Simulation summary

Calculations on an O atom (bonded to 2 In and 1 Zn; 3.42 Å from the defect) at an O vacancy holding one H (charge +1; as H on metal; the missing O was bonded to 2 In and 1 Ga; nearest metals Ga at 1.7 Å, In at 2.1 Å, Zn at 3.3 Å, In at 3.4 Å and In at 3.6 Å) in low-density amorphous InGaZnO4 (4.75 g/cm³) with LAK on r2SCAN geometries (remark: such values missed their lab check; a learned potential made the glass; includes a lasting rearrangement of the glass) yield a quadrupole coupling C_Q of ¹⁷O of 4.06 MHz.